Computed values

MACE-MPA-0+D3(BJ) (machine-learned potential) run on Ba2SrTi3O9 (space group Cm, #8), -1% biaxial strain parallel to (001) finished: energy relative to the unstrained cell = 2.490 meV/atom, mean in-plane stress, positive in tension = -3.216 GPa
GGA-PBE run on Ge2STe (space group Cm), +1.2% uniaxial strain along [100] finished: energy relative to the unstrained cell = 0.257 meV/atom, uniaxial stress, positive in tension = 0.287 GPa
GGA-PBE run on cubic CsPbBr3 (space group Pm-3m, #221), ε_[110] = +1%, uniaxial finished: energy relative to the unstrained cell = 0.188 meV/atom, uniaxial stress, positive in tension = 0.145 GPa
SevenNet-l3i5 (machine-learned potential) run on Al4P3As (space group R3m, #160), ε_[1-100] = -3%, uniaxial finished: energy relative to the unstrained cell = 6.464 meV/atom, uniaxial stress, positive in tension = -3.189 GPa
PET-OMat-S (machine-learned potential) run on B3 AlP, +1.6% biaxial strain parallel to (001) finished: energy relative to the unstrained cell = 4.064 meV/atom, mean in-plane stress, positive in tension = 1.934 GPa
SevenNet-0+D3(BJ) (machine-learned potential) run on WSeTe (space group P6_3mc, #186), -1.5% biaxial strain parallel to (0001) finished: energy relative to the unstrained cell = 5.462 meV/atom, mean in-plane stress, positive in tension = -2.646 GPa
PET-OMAD-S (machine-learned potential) run on In5GaAs6 (space group Pm, #6), +0.75% biaxial strain parallel to (010) finished: energy relative to the unstrained cell = 1.046 meV/atom, mean in-plane stress, positive in tension = 0.795 GPa
PET-MAD-S 1.6 (machine-learned potential) run on Sb4Se2STe3 (space group Cm, #8), +4.5% biaxial strain parallel to (010) (remark: doubtful: it relaxed to a cell whose proportions differ from the given one's by over 8%) finished: energy relative to the unstrained cell = 10.19 meV/atom, mean in-plane stress, positive in tension = 1.026 GPa
SevenNet-0 (machine-learned potential) run on A7 Sb, -2% biaxial strain parallel to (0001) finished: energy relative to the unstrained cell = 4.959 meV/atom, mean in-plane stress, positive in tension = -1.275 GPa
PET-OMat-S (machine-learned potential) run on Sc2Ni2SnS (space group R3m), +2% biaxial strain in the (0001) plane finished: energy relative to the unstrained cell = 8.211 meV/atom, mean in-plane stress, positive in tension = 3.552 GPa
PBE+D3 run on CdZn3S2Te2 (space group Cmm2, #35), +1% biaxial strain parallel to (010) finished: energy relative to the unstrained cell = 1.430 meV/atom, mean in-plane stress, positive in tension = 0.855 GPa
PET-OMAD-S+D3(BJ) (machine-learned potential) run on GeSc2SeTe3 (space group Imm2, #44), ε_[010] = -1.5%, uniaxial finished: energy relative to the unstrained cell = 2.912 meV/atom, uniaxial stress, positive in tension = -2.524 GPa
r²SCAN run on alpha-TiO (space group C2/m), +2% biaxial strain in the (001) plane, other dimensions held finished: energy relative to the unstrained cell = 13.14 meV/atom, mean in-plane stress, positive in tension = 9.666 GPa
GGA-PBEsol run on HfNiSi (space group F-43m, #216), -1.5% biaxial strain parallel to (001) finished: energy relative to the unstrained cell = 7.680 meV/atom, mean in-plane stress, positive in tension = -5.052 GPa
rev-vdW-DF2 run on TaNbP2 (space group Imm2), +3% biaxial strain in the (001) plane, other dimensions held finished: energy relative to the unstrained cell = 41.76 meV/atom, mean in-plane stress, positive in tension = 13.03 GPa
EAM (force field) run on TaWAl10 (space group P312, #149), ε_[11-20] = -2.4%, uniaxial finished: energy relative to the unstrained cell = 2.064 meV/atom, uniaxial stress, positive in tension = -1.680 GPa